We ran r2SCAN meta-GGA on a Ta_Sr center in Sr₂MnCu₃Ge₄ (space group C222) (1 in every 6 substituted) (remark: doubtful) and found that its M_tot per cell is 9.865 μB.
When a Fe_Cd center in B1 cadmium sulphide (1 in every 27 substituted) is calculated with r2SCAN+rVV10 (remark: doubtful: the moment doesn't fit the electron count, so bands are partly filled on this k-mesh), the M_tot per cell is 4.75 μB and the highest spin moment of any atom is 3.854 μB.
We ran MVS on a V_C⁰ center in YMnC₂ (space group P6₃/mmc) (32-atom simulation cell) (remark: doubtful) and found that its M_tot per cell is 24.11 μB.
We ran GGA-PBEsol on a Cd_Cr center in Na₃CrH₆ (space group R3̄) (1 in every 7 substituted) and found that its M_tot per cell is 17 μB and its highest spin moment of any atom is 2.185 μB.
When a Cd_Ga center in Sr₃Ga₃Si₂SbO₁₄ (space group P321) (dopant: Cd, 11.1%) is calculated with r2SCAN meta-GGA, the M_tot per cell is 1 μB and the highest spin moment of any atom is 0.218 μB.
When V substituting for Te (3-fold site) in GeAs2Te4 (space group R-3m) (1 in 16) is calculated with LAK (remark: doubtful: the moment doesn't fit the electron count, so bands are partly filled on this k-mesh), the M_tot per cell is 2.726 μB and the highest spin moment of any atom is 2.359 μB.
When a Lu_Cd center in Cu₂CdGeTe₄ (space group I4̄2m) (1 in every 4 substituted) is calculated with MS-B86bl (remark: doubtful), the M_tot per cell is 0.498 μB and the highest spin moment of any atom is 0.055 μB.
When a P_Se center (site 1 of 2) in Ba₂SiSSe₃ (space group P2₁/m) (dopant: P, 4.17%) is calculated with r2SCAN meta-GGA, the M_tot per cell is 1 μB and the highest spin moment of any atom is 0.402 μB.
We ran DFT-LDA on a neutral F interstitial in KH3Cu2P2O8F2 (space group C2/m) (36-atom cell) (remark: doubtful) and found that its M_tot per cell is 0.000 μB and its highest spin moment of any atom is 0.000 μB.
We ran r2SCAN+D3(BJ)-ATM on a V_H⁰ center in RbGaBiH (space group P3m1) (36-atom simulation cell) (remark: doubtful: the moment doesn't fit the electron count, so bands are partly filled on this k-mesh) and found that its M_tot per cell is 0.750 μB and its highest spin moment of any atom is 0.149 μB.
We ran DFT-LDA on Re substituting for Nb in ilmenite-type LiNbO3 (space group R-3) (1 in 8) and found that its M_tot per cell is 2 μB and its highest spin moment of any atom is 1.188 μB.
We ran r2SCAN meta-GGA on a V_Pd⁰ center (site 2 of 5) in MnPd₁₂Au₃ (space group P4/mmm) (32-atom simulation cell) (remark: doubtful) and found that its M_tot per cell is 12.69 μB.
We ran r2SCAN+D3(BJ) on a Ge_Bi center (site 1 of 3) in Bi₃InSe₆ (space group Cm) (1 in every 9 substituted) (remark: doubtful: the moment doesn't fit the electron count, so bands are partly filled on this k-mesh) and found that its M_tot per cell is 0.556 μB and its highest spin moment of any atom is 0.099 μB.
When a Fe_Ta center in tantala (space group Cmmm) (1 in every 8 substituted) is calculated with HLE17, the M_tot per cell is 5.008 μB and the highest spin moment of any atom is 3.202 μB.
When a neutral Ge vacancy (site 5 of 5) in Si8Ge5Sn3 (space group P3m1) (64-atom cell) is calculated with r2SCAN meta-GGA (remark: doubtful: the moment doesn't fit the electron count, so bands are partly filled on this k-mesh), the M_tot per cell is 0.667 μB and the highest spin moment of any atom is 0.197 μB.
When a Mo_Te⁰ center in Mo₂S₃Te (space group Pmc2₁) (24-atom simulation cell) is calculated with DFT-LDA, the M_tot per cell is 2 μB and the highest spin moment of any atom is 2.074 μB.
We ran GGA-PBEsol on a Ge_Sb center in LiCa₃SbO₆ (space group R3̄c) (1 in every 4 substituted) and found that its M_tot per cell is 1 μB and its highest spin moment of any atom is 0.100 μB.
When a S_N center in Sr₄N₂HBr (space group R3̄m) (1 in every 8 substituted) is calculated with optPBE-vdW (remark: doubtful: the moment doesn't fit the electron count, so bands are partly filled on this k-mesh), the M_tot per cell is 0.524 μB and the highest spin moment of any atom is 0.021 μB.
We ran r2SCAN meta-GGA on a P_O center (6-fold site) in Ca₂Ga₂O₅ (space group Ima2) (1 in every 20 substituted) and found that its M_tot per cell is 1 μB and its highest spin moment of any atom is 0.369 μB.
When Cd substituting for Bi in BiInO3 (space group Pnma) (1 in 8) is calculated with r2SCAN+D3(BJ)-ATM, the M_tot per cell is 1 μB and the highest spin moment of any atom is 0.065 μB.
We ran r2SCAN meta-GGA on a Cd_V center in zinc orthovanadate (space group Cmce) (1 in every 4 substituted) and found that its M_tot per cell is 3 μB and its highest spin moment of any atom is 0.716 μB.
We ran r2SCAN+rVV10 on a V_Ir⁰ center in Rb₄IrO₄ (space group C2/m) (36-atom simulation cell) and found that its M_tot per cell is 11 μB and its highest spin moment of any atom is 1.175 μB.
When Ga substituting for Mo in wolframite-type MgMoO4 (space group P2/c) (1 in 4) is calculated with GGA-PBEsol, the M_tot per cell is 3 μB and the highest spin moment of any atom is 0.640 μB.
When P substituting for O (site 10 of 10) in BaTa6O16 (space group Amm2) (3.12% P) is calculated with DFT-LDA, the M_tot per cell is 1 μB and the highest spin moment of any atom is 0.617 μB.